First-principles data

## Al2 W1 Zn1 in #119
r²SCAN results
density of electronic states g(E) within roughly 0.2 eV on either side of the Fermi level: 0.124 states/eV per atom

## CsCl-type CoSi, applied [001]–[110] shear of +4.5%
LDA results
density of electronic states g(E) within roughly 0.2 eV on either side of the Fermi level: 1.020 states/eV per atom
mean Fermi speed: 2.535 10⁵ m/s
spin polarization near the Fermi level: -23.01 %
maximum local spin moment: 0.160 μ_B
E_strained − E_unstrained: 5.447 meV/atom
tangential stress: 4.023 GPa

## TaSi in Pnma
vdW-DF2 results
density of electronic states g(E) within roughly 0.2 eV on either side of the Fermi level: 0.606 states/eV per atom

## Al1 In1 La1 Sr1 in #99
PBEsol results
density of electronic states g(E) within roughly 0.2 eV on either side of the Fermi level: 0.700 states/eV per atom
G_VRH: 22.33 GPa
polycrystalline Young's modulus (Hill): 56.66 GPa
single-crystal elastic constant C11: 54.83 GPa
single-crystal elastic constant C12: 29.50 GPa
single-crystal elastic constant C13: 36.50 GPa

## Ni5 Sc1 in #65
PBEsol results
density of electronic states g(E) within roughly 0.2 eV on either side of the Fermi level: 1.200 states/eV per atom
spin polarization near the Fermi level: -43.87 %
G_VRH: 77.79 GPa
polycrystalline Young's modulus (Hill): 204.3 GPa
maximum local spin moment: 0.242 μ_B
VRH Poisson's ratio: 0.313

## Ba1 Ge2 In4 Si1 in #123
PBEsol results
density of electronic states g(E) within roughly 0.2 eV on either side of the Fermi level: 0.442 states/eV per atom

## Ga3NAs2 in P3m1
r²SCAN results
density of electronic states g(E) within roughly 0.2 eV on either side of the Fermi level: 0.082 states/eV per atom

## As2 Sn1 Zn1 in #160
PBEsol results
density of electronic states g(E) within roughly 0.2 eV on either side of the Fermi level: 0.070 states/eV per atom